Calculated properties

Na2PbP2O7 (P-1, triclinic) by r2SCAN -> mean Bader charge (Na) 0.90 e, mean Bader charge (Pb) 1.49 e, mean Bader charge (P) 3.85 e, mean Bader charge (O) -1.57 e
V2FeCo (P4/mmm, tetragonal) by r2SCAN -> mean Bader charge (V) 0.87 e, mean Bader charge (Fe) -0.82 e, mean Bader charge (Co) -0.91 e
C16H20Mo6N6O22Zn (P-1) by r²SCAN+rVV10 -> mean Bader charge (Zn) 1.44 e, mean Bader charge (Mo) 2.78 e, mean Bader charge (C) 0.25 e, mean Bader charge (O) -1.03 e, mean Bader charge (N) -0.97 e, mean Bader charge (H) 0.31 e
RbBeP (Pnma, orthorhombic) by r²SCAN+rVV10 -> mean Bader charge (Rb) 0.77 e, mean Bader charge (Be) 1.60 e, mean Bader charge (P) -2.36 e
La3Rh4Bi2Sb2 (P-3m1, trigonal) by r2SCAN -> mean Bader charge (La) 1.50 e, mean Bader charge (Rh) -0.91 e, mean Bader charge (Bi) 0.13 e, mean Bader charge (Sb) -0.57 e
Cu2FeInTe4 (I-4) by r²SCAN+rVV10 -> mean Bader charge (Cu) 0.22 e, mean Bader charge (Fe) 0.77 e, mean Bader charge (In) 0.80 e, mean Bader charge (Te) -0.50 e
La5Ru3Al2 (I2_13, cubic) by r2SCAN -> mean Bader charge (La) 1.08 e, mean Bader charge (Ru) -2.26 e, mean Bader charge (Al) 0.69 e
V3MoRu (C2/m, monoclinic) by r2SCAN -> mean Bader charge (V) 0.66 e, mean Bader charge (Mo) -0.60 e, mean Bader charge (Ru) -1.40 e
CeY2Pb7 (Cmmm, orthorhombic) by r2SCAN -> mean Bader charge (Ce) 1.33 e, mean Bader charge (Y) 1.53 e, mean Bader charge (Pb) -0.63 e
Ti4VGa3 (I4/mcm, tetragonal) by r2SCAN -> mean Bader charge (Ti) 1.08 e, mean Bader charge (V) 0.40 e, mean Bader charge (Ga) -1.57 e
Mg6IrCu5 (Cmmm, orthorhombic) by r2SCAN -> mean Bader charge (Mg) 1.57 e, mean Bader charge (Ir) -2.69 e, mean Bader charge (Cu) -1.34 e
Mo2Rh9Pd (P4/mmm) by r2SCAN -> mean Bader charge (Mo) 1.06 e, mean Bader charge (Rh) -0.22 e, mean Bader charge (Pd) -0.13 e